Calculated properties

Within rev-vdW-DF2, a neutral missing S atom (next to 2 Sb) in BiSbS₃ (Cm) (supercell size: 30 atoms, reference: pure elements) (remark: doubtful: it includes the strain energy of another functional's geometry) is found to have a formation energy of 1.46 eV.
A neutral missing Ge atom (site 1 of 2) in GeSiO₄ (Cc) (periodic cell with 24 atoms) was studied in optB86b-vdW, where its net spin moment of the cell equals 4 μB and its largest spin moment on one atom equals 0.778 μB.
Within DFT (r2SCAN), the (101̄0) surface of tungsten mononitride (WN) (P6₃mc) (5.0 Å thin film) is found to have a work function of 4.86 eV. When WN (phase not stated) is measured, the work function is 5 eV (capacitor top electrode material).
Within PBE+D3(BJ), a nanosheet of gamma-indium monoselenide (R3m) (thickness of 2 layers) is found to have an ionization potential of 5.63 eV.
InGaSb₂(112̄0) (P3m1) (4.5 Å thin film) was studied in DFT-PBE, where its electron affinity equals 3.54 eV.
hexagonal close-packed lead(101̄0) (17.9 Å thin film) was studied in rev-vdW-DF2, where its surface energy equals 0.47 J/m². In experiments on Pb (Fm-3m), the mean surface energy is 0.61 J/m².
GaAlN2 (Pm) was studied in DFT-PBE, where its computed widest gap near the Fermi level equals 2.523 eV and its computed gap between filled and empty levels equals 2.523 eV.
Within DFT (r2SCAN), a neutral Si vacancy (site 3 of 4) in GeSi4C4Sn (P3m1) (30-atom cell) is found to have a mean outward shift of the defect site's first shell of neighbours of 0.420 Å and a largest shift of a host atom of 0.509 Å.